an IrNb2HfO8(010) slab (space group Cmmm, no. 65) (slab thickness = 10.2 Å) was studied in vdW-DF2 (remark: doubtful: the run may have ended in a false, metastable or unconverged electronic or spin state), where its work function equals 4.8 eV.
Within HSE06, an AlTi2(10-10) slab (space group P-62m, no. 189) (slab thickness = 13.0 Å) is found to have a work function of 3.5 eV.
Within r²SCAN, the (110) surface of Hf5NbFe4 (space group P4/mmm) (4.4 Å film) is found to have a work function of 4.0 eV.
Within HSE06, a MnNb4Ta3(110) slab (space group P4/mmm, no. 123) (slab thickness = 6.8 Å) (remark: doubtful: the cells may be in different spin or electronic states, so their differences needn't come from the stated change) is found to have a work function of 4.6 eV.
an AgRu2Y4(10-11) slab (space group R-3m, no. 166) (slab thickness = 8.2 Å) was studied in PBEsol, where its work function equals 2.6 eV.
Within optB88-vdW, a VTa8(100) slab (space group I4/mmm, no. 139) (slab thickness = 9.7 Å) is found to have a work function of 4.0 eV.
Within PBEsol, an In2Pd5Ge(100) slab (space group Pbam, no. 55) (slab thickness = 5.6 Å) is found to have a work function of 4.6 eV.
Within HSE06, the (11-20) surface of Mg4Pt2GaSi (space group P-6m2) (6.5 Å film) is found to have a work function of 4.1 eV.
Within PBEsol, an ordered InAs0.2Sb0.8(11-20) slab (space group R-3m, no. 166) (slab thickness = 4.2 Å) is found to have a work function of 4.5 eV.
a Zr5S2(001) slab (space group C2/c, no. 15) (slab thickness = 9.6 Å) was studied in LDA, where its work function equals 3.8 eV.
The (001) surface of Au6CuIn2 (space group P42/mnm) (4.0 Å film) was studied in HSE06 (remark: doubtful), where its work function equals 3.9 eV.
a PtSrBaGe(11-20) slab (space group R3m, no. 160) (slab thickness = 4.4 Å) was studied in PBEsol, where its work function equals 2.8 eV.
an InZnZr4C2(11-20) slab (space group P-6m2, no. 187) (slab thickness = 6.6 Å) was studied in PBEsol, where its work function equals 3.1 eV.
an AlCuZr(10-10) slab (space group P-62m, no. 189) (slab thickness = 5.7 Å) was studied in PBEsol, where its work function equals 3.6 eV.
Within HSE06, a Ga3Ti2(100) slab (space group P4/m, no. 83) (slab thickness = 15.5 Å) is found to have a work function of 4.1 eV.
The (100) surface of MnAu2Ag6 (space group C2/m) (11.7 Å film) was studied in r2SCAN+rVV10, where its work function equals 4.2 eV.